| formula | space group | method | calculated electronic band gap [eV] |
|---|---|---|---|
| NaAlS<sub>2</sub> | R-3m | r2SCAN+D4 | 1.53 |
| MgHg3S2Te2 | Pm | HSE06 | 0.42 |